Calculations on Pd₂AgAuZn [Cmcm] with HSEsol yield a N(E) within ~0.4 eV of EF of 0.207 states/eV per atom and an energy relative to the composition-weighted average of Pd₂Au₂Zn and Pd₂Ag₂Zn in their I4/mmm forms of -16.53 meV/atom.
With BEEF-vdW, we obtain for A15 V3Pd [Pm-3n] a N(E) within ~0.4 eV of EF of 1.386 states/eV per atom.
With rVV10, we obtain for a neutral missing tellurium atom (site 1 of 2) in Hf₅S₆Se₂Te₂ [Cm] (30-site supercell) (remark: doubtful: it relaxed to a cell whose proportions differ from the given one's by over 8%) a N(E) within ~0.4 eV of EF of 0.366 states/eV per atom.
With r2SCAN+D3(BJ)+SOC, we obtain for a zirconium substitutional on calcium in BaCaMg [C2/m] (substitution level 1/12) a N(E) within ~0.4 eV of EF of 1.220 states/eV per atom.
With PBEsol, we obtain for a neutral gallium-on-silver antisite in La₂AgGa₂ [C2/m] (30-site supercell) a N(E) within ~0.4 eV of EF of 0.834 states/eV per atom.
Calculations on Nb₃W₅ [Im3̄m] with PBEsol yield a N(E) within ~0.4 eV of EF of 0.517 states/eV per atom.
With r2SCAN, we obtain for a neutral magnesium-on-zirconium antisite (12-fold site) in MgZr₆N [P1̄] (24-site supercell) a N(E) within ~0.4 eV of EF of 0.882 states/eV per atom.
With rev-vdW-DF2, we obtain for a niobium substitutional on hafnium (site 1 of 3) in Hf₃VN₄ [R3̄m] (Nb doping level: 5.56%) a N(E) within ~0.4 eV of EF of 0.419 states/eV per atom.